Simulation summary

K2CdSnO4 (Pmn21) by r2SCAN+rVV10 => magnetization M 0.00 μ_B/atom
BiBO3 (P21/c) by DD-r2SCANH with spin-orbit coupling => calculated energy gap 4.87 eV
CaAl2O4 (P21/c) by HSE06 => calculated energy gap 6.26 eV
Ba6CaHf(BO3)6 (R-3, No. 148) by HSE06 => calculated energy gap 6.33 eV